bare Cu(100), surface Cu atom (bonded to 8 Cu, and to O of the adsorbate; 0.1 Å above the adsorbate-free surface's top heavy atom; one of 2 alike) beside intact adsorbed hexafluoroacetylacetone (enol), coverage 0.99 per nm² / r²SCAN+rVV10 / shortest bond length Cu-Cu 2.47 Å / longest bond length Cu-Cu 2.64 Å / bond length Cu-O (to the adsorbate) 2.08 Å